Calculated properties

SiC [P4̄m2] was studied in GGA-PBEsol, where its DOS within ~0.2 eV of E_F equals 0.209 states/eV per atom.
HfZrGe2O8 [P-42m] was studied in DSH, where its theoretical band gap equals 3.55 eV.